Computed values

At the binary-encounter-Bethe (BEB) theory on G0W0 levels//ωB97X-D3(BJ) level, gaseous GeMe3(OCH2CF3) (name: trimethyl(2,2,2-trifluoroethoxy)germane) (remark: not checked against measurements) shows a peak position of the electron-impact ionization cross section of 86 eV.

According to rev-vdW-DF2, Si/Ti-terminated Ti5Si3(0001) with one Ti atom 1.1 Å below the surface replaced by Rh (remark: this method missed its lab check on pure metals) has a formation energy of substitutional Rh on the Ti site (referenced to the elemental solids) of -0.28 eV and a segregation energy E_seg with respect to the same type of site at a depth of 3.8 Å (negative if this site is favoured) of -0.08 eV.